1. gas-phase dissociative electron attachment e⁻ + YCl2(OEt) → YCl2 + OEt⁻: B2GP-PLYP-D3(BJ)//ωB97X-D3(BJ) (remark: not checked against measurements) Eth (thermochemical, 0 K) 3.44 eV
2. gas-phase ion-pair formation e⁻ + BH(NEt2) → BH⁻ + NEt2⁺ (rearranged) + e⁻: ωB97M-V//ωB97X-D3(BJ) (remark: not checked against measurements) Eth (thermochemical, 0 K) 9.47 eV
3. InF(NH2)⁻ formation through loss of neutral NH2 in DEA to gaseous InF(NH2)2: CCSD(T)//ωB97X-D3(BJ) (remark: not checked against measurements) Eth (thermochemical, 0 K) 0.57 eV
4. gas-phase ion-pair formation e⁻ + GeMe2(iPr) → GeMe(iPr)⁺ + CH3⁻ + e⁻: r2SCAN-D4//ωB97X-D3(BJ) (remark: not checked against measurements) Eth (thermochemical, 0 K) 9.60 eV
5. gas-phase dissociative electron attachment e⁻ + nPrOH → nPr⁻ + OH, parent molecule: 1-propanol: B2GP-PLYP-D3(BJ)//ωB97X-D3(BJ) (remark: not checked against measurements) Eth (thermochemical, 0 K) 4.02 eV
6. gas-phase dissociative ionization e⁻ + GeHMe → GeH⁺ + CH3 + 2 e⁻: CCSD(T)//ωB97X-D3(BJ) (remark: not checked against measurements) Eth (thermochemical, 0 K) 10.45 eV
7. H-atom loss on electron ionization of gaseous BaH2 (products: BaH⁺ + H + 2 e⁻): B2GP-PLYP-D3(BJ)//ωB97X-D3(BJ) (remark: not checked against measurements) Eth (thermochemical, 0 K) 7.03 eV
8. electron-induced loss of a singly charged chlorine cation from gas-phase SiCl2(CO) leaving neutral SiCl(CO) and 2 free electrons: ωB97M-V//ωB97X-D3(BJ) (remark: not checked against measurements) Eth (thermochemical, 0 K) 16.92 eV
9. the gas-phase ion-pair formation e⁻ + SiH3 → SiH2⁺ + H⁻ + e⁻: ωB97M-V//ωB97X-D3(BJ) (remark: not checked against measurements) Eth (thermochemical, 0 K) 11.10 eV
10. dissociative ionization of gaseous Ir(CO)2 by electron impact to give Ir(CO) + CO⁺ + 2 e⁻: CCSD(T)//ωB97X-D3(BJ) (remark: not checked against measurements) Eth (thermochemical, 0 K) 15.92 eV
11. Br-loss channel forming AuBr2⁻ in DEA to gaseous AuBr3: CCSD(T)//ωB97X-D3(BJ) (remark: not checked against measurements) Eth (thermochemical, 0 K) -3.50 eV
12. reaction CHF2CF2(g) + e⁻ → CHF2⁺(g) + CF2(g) + 2e⁻, parent molecule: 1,1,2,2-tetrafluoroethyl radical: PBE0-D3(BJ)//ωB97X-D3(BJ) (remark: not checked against measurements) Eth (thermochemical, 0 K) 11.29 eV